Computed values

r2SCAN + spin-orbit coupling run on Lu2MoO6 (space group C2/c) finished: undoped carriers of each sign (900 K) = 5.1e+15 per cm³
r2SCAN + spin-orbit coupling run on AlIrFeTa (space group F-43m) finished: orbital moments (spins along c, Fe) = 0.042 μB, orbital moments (spins along c, Ir) = 0.025 μB, orbital moments (spins along a, Fe) = 0.033 μB, orbital moments (spins along a, Ir) = 0.010 μB
r2SCAN run on InLa4Ge (space group P2_1/m) finished: field gradient Vzz (In) = 1.85 ×10²¹ V/m², field gradient's asymmetry (In) = 0.33, quadrupole coupling size (In) = 34.6 MHz, highest NQR line (In) = 5.72 MHz, field gradient Vzz (Ge) = 5.27 ×10²¹ V/m², field gradient's asymmetry (Ge) = 0.41
r2SCAN+rVV10 with HSE06 band edges run on BiBrTe/MoTeSe vdW heterojunction finished: electron barrier from the lower sheet into the upper = -0.460 eV
r2SCAN run on CaYAuSe3 (space group Pnma) finished: field gradient Vzz (Au) = 19.1 ×10²¹ V/m², field gradient's asymmetry (Au) = 0.10, quadrupole coupling size (Au) = 253 MHz, highest NQR line (Au) = 127 MHz
r2SCAN run on Ca8Al2Si (space group Immm) finished: field gradient Vzz (Al) = -1.67 ×10²¹ V/m², field gradient's asymmetry (Al) = 0.11, quadrupole coupling size (Al) = 5.91 MHz, highest NQR line (Al) = 1.77 MHz, field gradient Vzz (Si) = -3.10 ×10²¹ V/m², field gradient's asymmetry (Si) = 0.75
r2SCAN run on FeIrZn (space group Cmcm) finished: field gradient Vzz (Ir) = -8.40 ×10²¹ V/m², field gradient's asymmetry (Ir) = 0.60, quadrupole coupling size (Ir) = 166 MHz, highest NQR line (Ir) = 87.7 MHz
r2SCAN with hybrid band edges run on 4H-SiC channel with a Sr0.9Si0.1O1.1 dielectric (remark: a learned potential made the glass; this method failed a lab check: barrier for electrons) finished: electron barrier = -0.13 eV
r2SCAN with HSE06 band edges run on V2Bi4O11 (space group P-1), vanadium-on-bismuth antisite defect, site 2i at 0.26 0.09 0.35 (remark: further charges may be stable) finished: emission width at 300 K (hole capture at charge +1) = 0.57 eV
r2SCAN+rVV10 run on NpK2I2Cl4 (space group C2/m) finished: electron effective mass = 25.00 m_e
r2SCAN shifted to the HSE06 gap run on CdTcO4Br (space group C2/m) finished: onset of direct absorption at 10 per μm = 4.53 eV
r2SCAN with HSE06 band edges run on Na2PdO2 (space group Immm), V on Pd's site finished: unpaired electrons (charge -1) = 2